A Zn atom (bonded to 4 O; 3.71 Å from the defect) at an O vacancy holding one H (charge -1; as H on metal; the missing O was bonded to 1 Ga and 3 Zn; nearest metals Zn at 1.7 Å, Ga at 1.9 Å, Zn at 1.9 Å, Zn at 2.0 Å and Zn at 3.5 Å) in amorphous gallium-zinc oxide (1:2 Ga:Zn) was studied in HSE06 on r2SCAN geometries (remark: such values missed their lab check; a learned potential made the glass; it may ionize in a larger cell; metals trap two of the electrons, and in HSE06 such forms are almost never as stable as charge +1), where its electric quadrupole interaction constant C_Q(⁶⁷Zn) equals 19.7 MHz.
A Zn atom (neighbours O at 1.94, 1.96 and 2.01 Å; H at 1.66 Å; nearest metal Zn at 2.58 Å; 1.66 Å from the defect) at interstitial H (charge -1; as H on metal; nearest metals Zn at 1.7 Å, Zn at 1.7 Å, Zn at 2.6 Å, Zn at 2.7 Å and Zn at 2.9 Å) in amorphous indium-zinc oxide (1:2 In:Zn) was studied in HSE06 on r2SCAN geometries (remark: such values missed their lab check; a learned potential made the glass; usually not the lowest form at this charge; includes a lasting rearrangement of the glass), where its electric quadrupole interaction constant C_Q(⁶⁷Zn) equals 19.1 MHz and its quadrupole asymmetry parameter η equals 0.68.
Ti on the Al site at the CSL interface between Al-terminated θ-CuAl2(001) and O-terminated α-quartz SiO2(0001) (energetically preferred site, 1.08 nm² of interface per solute atom, 3:5 surface cells matched at 15°, mismatch strain of 3.5% and -0.4% taken up by SiO2) was studied in r2SCAN (remark: an idealized interface, with no sites tried inside the SiO2; the partner has distorted), where its d_min(Ti-Cu) at the Ti solute equals 2.61 Å, its d_min(Ti-Al) at the Ti solute equals 2.70 Å, its atomic magnetic moment of the Ti solute, Hirshfeld partitioning equals 0.00 μB and its Ti solute Voronoi volume equals 15.9 Å3.
Within HSE06 on r2SCAN geometries, an O atom (bonded to 1 Ga and 2 Zn; 2.95 Å from the defect) at an O vacancy holding one H (charge -1; as H on metal; the missing O was bonded to 1 In, 1 Ga and 1 Zn; nearest metals In at 1.6 Å, Zn at 1.9 Å, Ga at 2.1 Å, Ga at 3.1 Å and Ga at 3.3 Å) in amorphous oxide with a metal composition of In:Ga:Zn = 1:2:1 (remark: such values missed their lab check; a learned potential made the glass; it may ionize in a larger cell; metals trap two of the electrons, and in HSE06 such forms are almost never as stable as charge +1; includes a lasting rearrangement of the glass) is found to have an electric quadrupole coupling constant C_Q of the O-17 nucleus of 5.95 MHz.